compound & space group & system & functional & result \\
\hline
SnHgNa$_2$ & Cmcm, orthorhombic & start: HSE06 & G₀W₀@HSE06 with spin-orbit coupling & class margin from G₀W₀ quasiparticle energies 0.44 eV; E$_{inv}$ (G0W0, negative for inverted bands) -0.44 eV; lasting inversion energy from one-shot GW -0.44 eV \\
GeBi2Se & I4/mmm & start: HSE06 & G₀W₀@HSE06 with spin-orbit coupling & class margin from G₀W₀ quasiparticle energies 4.81 eV \\
Sn$_2$InSb & Pmmn, orthorhombic & start: HSE06 & G₀W₀@HSE06 with spin-orbit coupling & class margin from G₀W₀ quasiparticle energies 0.19 eV; E$_{inv}$ (G0W0, negative for inverted bands) -0.19 eV; lasting inversion energy from one-shot GW -0.19 eV \\
Sb$_2$Po$_2$Te & R$\bar{3}$m, rhombohedral & start: HSE06 & G₀W₀@HSE06 with spin-orbit coupling & class margin from G₀W₀ quasiparticle energies 0.51 eV; E$_{inv}$ (G0W0, negative for inverted bands) -0.81 eV; lasting inversion energy from one-shot GW -0.51 eV \\
InSb & Pnnm, orthorhombic & start: HSE06 & G₀W₀@HSE06 with spin-orbit coupling & class margin from G₀W₀ quasiparticle energies 0.02 eV; E$_{inv}$ (G0W0, negative for inverted bands) 0.02 eV; lasting inversion energy from one-shot GW 0.02 eV \\
Pb$_2$PoS & R$\bar{3}$m, rhombohedral & start: HSE06 & G₀W₀@HSE06 with spin-orbit coupling & class margin from G₀W₀ quasiparticle energies 0.33 eV; E$_{inv}$ (G0W0, negative for inverted bands) -0.36 eV; lasting inversion energy from one-shot GW -0.33 eV \\
AlLiNaGe & P$\bar{3}$m1, trigonal & start: HSE06 & G₀W₀@HSE06 with spin-orbit coupling & class margin from G₀W₀ quasiparticle energies 0.74 eV; E$_{inv}$ (G0W0, negative for inverted bands) 0.74 eV; lasting inversion energy from one-shot GW 0.74 eV \\
Hg$_2$TlKTe$_4$ & I$\bar{4}$2m, tetragonal & start: HSE06 & G₀W₀@HSE06 with spin-orbit coupling & class margin from G₀W₀ quasiparticle energies 0.24 eV \\
InAgTe$_2$ & P$\bar{4}$m2, tetragonal & start: HSE06 & G₀W₀@HSE06 with spin-orbit coupling & class margin from G₀W₀ quasiparticle energies 0.75 eV; E$_{inv}$ (G0W0, negative for inverted bands) 0.75 eV \\
BeHgGe2As4 & I-42m & start: HSE06 & G₀W₀@HSE06 with spin-orbit coupling & class margin from G₀W₀ quasiparticle energies 0.24 eV; E$_{inv}$ (G0W0, negative for inverted bands) 0.24 eV \\
BaSn2 & P-3m1 & start: HSE06 & G₀W₀@HSE06 with spin-orbit coupling & class margin from G₀W₀ quasiparticle energies 0.88 eV; E$_{inv}$ (G0W0, negative for inverted bands) -1.52 eV; lasting inversion energy from one-shot GW -0.88 eV \\
NaSrHgCdGeBi & P2$_1$/m, monoclinic & start: HSE06 & G₀W₀@HSE06 with spin-orbit coupling & class margin from G₀W₀ quasiparticle energies 0.13 eV \\
BiHgNa & Pnma, orthorhombic & start: HSE06 & G₀W₀@HSE06 with spin-orbit coupling & class margin from G₀W₀ quasiparticle energies 0.57 eV \\
ordered NaHg$_{0.5}$Zn$_{0.5}$As & P2$_1$/m & start: HSE06 & G₀W₀@HSE06 with spin-orbit coupling & class margin from G₀W₀ quasiparticle energies 0.05 eV; E$_{inv}$ (G0W0, negative for inverted bands) -0.05 eV; lasting inversion energy from one-shot GW -0.05 eV \\
Hg$_2$Li$_2$Te$_3$ & R$\bar{3}$m, rhombohedral & start: HSE06 & G₀W₀@HSE06 with spin-orbit coupling & class margin from G₀W₀ quasiparticle energies 0.32 eV; E$_{inv}$ (G0W0, negative for inverted bands) -0.32 eV; lasting inversion energy from one-shot GW -0.32 eV \\
nevskite (BiSe) & P$\bar{3}$m1, trigonal & - & G₀W₀@HSE06 with spin-orbit coupling & class margin from G₀W₀ quasiparticle energies 1.12 eV \\
In$_2$BaSb$_2$ & R$\bar{3}$m, rhombohedral & start: HSE06 & G₀W₀@HSE06 with spin-orbit coupling & class margin from G₀W₀ quasiparticle energies 0.26 eV; E$_{inv}$ (G0W0, negative for inverted bands) -0.26 eV; lasting inversion energy from one-shot GW -0.26 eV \\
GeSb4Te4 & P-3m1 & start: HSE06 & G₀W₀@HSE06 with spin-orbit coupling & class margin from G₀W₀ quasiparticle energies 0.47 eV; E$_{inv}$ (G0W0, negative for inverted bands) -0.47 eV \\
AlInTe$_2$ & I4/mcm, tetragonal & start: HSE06 & G₀W₀@HSE06 with spin-orbit coupling & class margin from G₀W₀ quasiparticle energies 1.52 eV; E$_{inv}$ (G0W0, negative for inverted bands) 1.52 eV \\
NaIn4SnSb3 & P-43m & start: r²SCAN & G0W0's levels and their symmetry (from r2SCAN, with HSE06's spin-orbit coupling) & class margin from G₀W₀ quasiparticle energies 0.37 eV; E$_{inv}$ (G0W0, negative for inverted bands) -0.37 eV \\
SnLa$_2$S & R$\bar{3}$m, rhombohedral & start: HSE06 & G₀W₀@HSE06 with spin-orbit coupling & class margin from G₀W₀ quasiparticle energies 0.12 eV \\
Sn$_5$In$_3$Li$_3$ & P$\bar{4}$2m, tetragonal & - & G₀W₀@HSE06 with spin-orbit coupling & class margin from G₀W₀ quasiparticle energies 0.06 eV \\
HgMgNaSbTe & P3m1, trigonal & start: HSE06 & G₀W₀@HSE06 with spin-orbit coupling & class margin from G₀W₀ quasiparticle energies 0.06 eV \\
SnIn$_4$Sb$_2$Se & I$\bar{4}$2m, tetragonal & start: HSE06 & G₀W₀@HSE06 with spin-orbit coupling & class margin from G₀W₀ quasiparticle energies 0.05 eV; E$_{inv}$ (G0W0, negative for inverted bands) 0.05 eV \\
SbAs & C2/m & start: r²SCAN & G0W0's levels and their symmetry (from r2SCAN, with HSE06's spin-orbit coupling) & class margin from G₀W₀ quasiparticle energies 0.28 eV; E$_{inv}$ (G0W0, negative for inverted bands) -0.28 eV \\
Pb$_4$OS$_3$ & Pm$\bar{3}$m, cubic & start: HSE06 & G₀W₀@HSE06 with spin-orbit coupling & class margin from G₀W₀ quasiparticle energies 0.93 eV; E$_{inv}$ (G0W0, negative for inverted bands) -0.93 eV; lasting inversion energy from one-shot GW 0.00 eV \\
InGeSb & Pnma, orthorhombic & start: HSE06 & G₀W₀@HSE06 with spin-orbit coupling & class margin from G₀W₀ quasiparticle energies 0.48 eV; E$_{inv}$ (G0W0, negative for inverted bands) -0.48 eV; lasting inversion energy from one-shot GW -0.48 eV \\
SnZnMgSb$_2$Te & P3m1, trigonal & start: HSE06 & G₀W₀@HSE06 with spin-orbit coupling & class margin from G₀W₀ quasiparticle energies 0.25 eV; E$_{inv}$ (G0W0, negative for inverted bands) -0.25 eV; lasting inversion energy from one-shot GW -0.25 eV \\
SnPb$_2$CaPo$_2$Te$_2$ & Pmmm, orthorhombic & start: HSE06 & G₀W₀@HSE06 with spin-orbit coupling & class margin from G₀W₀ quasiparticle energies 0.06 eV; E$_{inv}$ (G0W0, negative for inverted bands) -0.66 eV; lasting inversion energy from one-shot GW -0.06 eV \\
Sn$_3$GaSb & C2/m, monoclinic & start: HSE06 & G₀W₀@HSE06 with spin-orbit coupling & class margin from G₀W₀ quasiparticle energies 0.26 eV; E$_{inv}$ (G0W0, negative for inverted bands) -0.26 eV; lasting inversion energy from one-shot GW -0.26 eV \\
Bi$_3$In$_4$Sb & I$\bar{4}$2m, tetragonal & - & G₀W₀@HSE06 with spin-orbit coupling & class margin from G₀W₀ quasiparticle energies 0.00 eV \\
Sn$_7$GaLi & P$\bar{4}$3m, cubic & start: HSE06 & G₀W₀@HSE06 with spin-orbit coupling & class margin from G₀W₀ quasiparticle energies 0.37 eV; E$_{inv}$ (G0W0, negative for inverted bands) -0.37 eV; lasting inversion energy from one-shot GW -0.37 eV \\